Calculated properties

In$_{3}$SnO$_{6}$ (011) [Ibca, no. 73] | r2SCAN meta-GGA | surface formation energy: 0.70 J m-2